Simulation summary

At the DFT-HSE06 level, a Cl<sub>S</sub> center (site 3 of 4) in orthorhombic VW<sub>2</sub>NbS<sub>8</sub> (Pmm2, orthorhombic) (1 of 16 replaced) (remark: doubtful) shows a total spin moment per cell of 3.014 Bohr magnetons and a largest on-site spin moment of 1.269 Bohr magnetons.
According to r²SCAN+rVV10, a Pb<sub>Li</sub> center in layered lithium cobalt dioxide (R-3m, rhombohedral) (biaxial ε<sub>∥</sub> = +2% on (0001), 12.5% Pb) (remark: doubtful: the moment doesn't fit the electron count, so bands are partly filled on this k-mesh) has a total spin moment per cell of 22.65 Bohr magnetons and a largest on-site spin moment of 2.851 Bohr magnetons.
According to mBJ, a N<sub>O</sub> center (site 3 of 4) in monoclinic Li<sub>2</sub>ZnGeO<sub>4</sub> (lithium zinc orthogermanate) (Pc, monoclinic) (12.5% N-doped) has a total spin moment per cell of 1 Bohr magnetons and a largest on-site spin moment of 0.588 Bohr magnetons.
According to DFT-PBEsol, a Si<sub>B</sub> center in calcite-type aluminium orthoborate (R-3c, rhombohedral) (1 of 8 replaced) has a total spin moment per cell of 1 Bohr magnetons and a largest on-site spin moment of 0.119 Bohr magnetons.
According to DFT-PBEsol, an Au<sub>Zn</sub> center (site 1 of 5) in rhombohedral ordered ZnSe<sub>0.2</sub>Te<sub>0.8</sub> (R3m, rhombohedral) (1 of 20 replaced) (remark: doubtful: the moment doesn't fit the electron count, so bands are partly filled on this k-mesh) has a total spin moment per cell of 0.555 Bohr magnetons and a largest on-site spin moment of 0.073 Bohr magnetons.
At the DFT-PBEsol level, K substituting for Ba in cubic BaCl2 (Fm-3m) (12.5% K) (remark: doubtful) shows a total spin moment per cell of 0.293 Bohr magnetons and a largest on-site spin moment of 0.024 Bohr magnetons.
At the AM05 level, a C<sub>N</sub> center (site 4 of 4) in rhombohedral GeSi<sub>2</sub>N<sub>4</sub> (R3m, rhombohedral) (1 of 16 replaced) (remark: doubtful) shows a total spin moment per cell of 0.001 Bohr magnetons and a largest on-site spin moment of 0.000 Bohr magnetons.
At the LAK level, a neutral Ta<sub>i</sub> center in monoclinic LaLuTa<sub>2</sub>O<sub>8</sub> (C2, monoclinic) (24-site supercell) shows a total spin moment per cell of 1 Bohr magnetons and a largest on-site spin moment of 0.295 Bohr magnetons.
At the optB88-vdW level, N substituting for O in CrReO4 (P-43m) (3.12% N) (remark: doubtful: the moment doesn't fit the electron count, so bands are partly filled on this k-mesh) shows a total spin moment per cell of 38.5 Bohr magnetons and a largest on-site spin moment of 3.882 Bohr magnetons.
According to DFT-HSE06, a neutral Bi-on-Se antisite (next to 3 Bi and 3 Sb) in BiSb3Se3Te3 (Cm) (30-atom cell) (remark: doubtful) has a total spin moment per cell of 0.497 Bohr magnetons and a largest on-site spin moment of 0.107 Bohr magnetons.
According to DFT-PBE, a neutral V<sub>Ge</sub> center in orthorhombic ordered Ge<sub>0.5</sub>Si<sub>0.5</sub>O<sub>2</sub> (Cmmm, orthorhombic) (24-site supercell) (remark: doubtful: the moment doesn't fit the electron count, so bands are partly filled on this k-mesh) has a total spin moment per cell of 0.505 Bohr magnetons and a largest on-site spin moment of 0.060 Bohr magnetons.
According to DFT-PBEsol, a F<sub>O</sub> center in 2H-copper(I) gallium oxide (25% F-doped) (remark: doubtful) has a total spin moment per cell of 0.140 Bohr magnetons and a largest on-site spin moment of 0.054 Bohr magnetons.
At the DFT-r2SCAN level, a Sn<sub>As</sub> center in orthorhombic K<sub>2</sub>AgAs (Cmcm, orthorhombic) (25% Sn-doped) shows a total spin moment per cell of 1 Bohr magnetons and a largest on-site spin moment of 0.257 Bohr magnetons.
According to DFT-PBEsol, a neutral Se<sub>Mo</sub> center (site 1 of 3) in orthorhombic ordered W<sub>0.25</sub>Mo<sub>0.75</sub>Se<sub>2</sub> (Pmm2, orthorhombic) (24-site supercell) (remark: doubtful: the moment doesn't fit the electron count, so bands are partly filled on this k-mesh) has a total spin moment per cell of 0.766 Bohr magnetons and a largest on-site spin moment of 0.400 Bohr magnetons.
According to DFT (LDA), a Hg<sub>In</sub> center in rhombohedral In<sub>2</sub>S<sub>3</sub> (diindium trisulfide) (R-3c, rhombohedral) (1 of 12 replaced) (remark: doubtful: the moment doesn't fit the electron count, so bands are partly filled on this k-mesh) has a total spin moment per cell of 0.747 Bohr magnetons and a largest on-site spin moment of 0.065 Bohr magnetons.
According to PBE+D3, a Se<sub>Cl</sub> center in cubic ordered KI<sub>0.75</sub>Cl<sub>0.25</sub> (Pm-3m, cubic) (1 of 4 replaced) has a total spin moment per cell of 1 Bohr magnetons and a largest on-site spin moment of 0.856 Bohr magnetons.
At the BLYP level, a neutral Fe vacancy in Fe2Se3O9 (P63/m) (28-atom cell) (remark: not the ground state; doubtful: the moment doesn't fit the electron count, so bands are partly filled on this k-mesh) shows a total spin moment per cell of 11.82 Bohr magnetons and a largest on-site spin moment of 3.692 Bohr magnetons.
At the AM05 level, a neutral V<sub>Zn</sub> center in rhombohedral MgZnGe<sub>2</sub>O<sub>6</sub> (R3, rhombohedral) (40-site supercell) shows a total spin moment per cell of 2 Bohr magnetons and a largest on-site spin moment of 0.235 Bohr magnetons.
According to SCAN, a neutral V<sub>In</sub> center in cubic ordered Al<sub>0.75</sub>In<sub>0.25</sub>N (P-43m, cubic) (32-site supercell) has a total spin moment per cell of 3 Bohr magnetons and a largest on-site spin moment of 0.488 Bohr magnetons.
At the r²SCAN+D3(BJ)-ATM level, Sb substituting for S in CsCNS (Pnma) (25% Sb) shows a total spin moment per cell of 1 Bohr magnetons and a largest on-site spin moment of 0.104 Bohr magnetons.
According to WC, a C<sub>N</sub> center (site 1 of 2) in beta-trisilicon tetranitride (1 of 16 replaced) has a total spin moment per cell of 1 Bohr magnetons and a largest on-site spin moment of 0.668 Bohr magnetons.
According to DFT-PBEsol, a neutral Ti vacancy (site 1 of 2) in BaSr2Ti3O9 (P4/mmm) (30-atom cell) (remark: doubtful: the moment doesn't fit the electron count, so bands are partly filled on this k-mesh) has a total spin moment per cell of 1.333 Bohr magnetons and a largest on-site spin moment of 0.242 Bohr magnetons.
According to DFT-PBE, a neutral V<sub>As</sub> center (site 3 of 4) in monoclinic In<sub>4</sub>GaAs<sub>4</sub>Sb (Cm, monoclinic) (30-site supercell) (remark: doubtful) has a total spin moment per cell of 0.000 Bohr magnetons and a largest on-site spin moment of 0.000 Bohr magnetons.
At the DFT-HSE06 level, a Cl<sub>S</sub> center (site 1 of 3) in monoclinic Cd<sub>4</sub>ZnS<sub>3</sub>Se<sub>2</sub> (Cm, monoclinic) (1 of 9 replaced) (remark: doubtful) shows a total spin moment per cell of 0.000 Bohr magnetons and a largest on-site spin moment of 0.000 Bohr magnetons.
At the DFT-PBE level, an As<sub>Te</sub> center in a sheet of Sc<sub>4</sub>SSe<sub>3</sub>Te<sub>2</sub> (1 of 4 replaced) (remark: doubtful) shows a total spin moment per cell of 0.109 Bohr magnetons and a largest on-site spin moment of 0.018 Bohr magnetons.
At the TPSS level, a neutral V<sub>Si</sub> center (site 1 of 2) in tetragonal HfZrSi<sub>2</sub>O<sub>8</sub> (I-4m2, tetragonal) (36-site supercell) shows a total spin moment per cell of 4.001 Bohr magnetons and a largest on-site spin moment of 0.718 Bohr magnetons.
According to WC, a neutral H<sub>i</sub> center in monoclinic NaHS (sodium sulfhydrate) (P2<sub>1</sub>/m, monoclinic) (36-site supercell) has a total spin moment per cell of 1 Bohr magnetons and a largest on-site spin moment of 0.394 Bohr magnetons.
At the TASK level, a neutral Si<sub>Mg</sub> center in cubic Mg<sub>2</sub>Si (dimagnesium silicide) (Fm-3m, cubic) (24-site supercell) (remark: doubtful) shows a total spin moment per cell of 0.219 Bohr magnetons and a largest on-site spin moment of 0.033 Bohr magnetons.
According to DFT-PBEsol, Hg substituting for B in w-BN (P63mc) (1 in 18) has a total spin moment per cell of 1 Bohr magnetons and a largest on-site spin moment of 0.121 Bohr magnetons.
According to PW91, a neutral V<sub>As</sub> center (next to 1 Ga and 3 In) in orthorhombic ordered In<sub>0.75</sub>Ga<sub>0.25</sub>As (Amm2, orthorhombic) (32-site supercell) (remark: doubtful) has a total spin moment per cell of 0.245 Bohr magnetons and a largest on-site spin moment of 0.046 Bohr magnetons.
According to DFT (LDA), Cd substituting for Ga in Ag2GaAlSe4 (I-4) (1 in 4) (remark: doubtful) has a total spin moment per cell of 0.380 Bohr magnetons and a largest on-site spin moment of 0.033 Bohr magnetons.
At the PBE+D3(BJ) level, a neutral P vacancy (next to 3 B and 1 Ga) in Ga2Al2BP5 (Cm) (30-atom cell) (remark: doubtful) shows a total spin moment per cell of 0.089 Bohr magnetons and a largest on-site spin moment of 0.005 Bohr magnetons.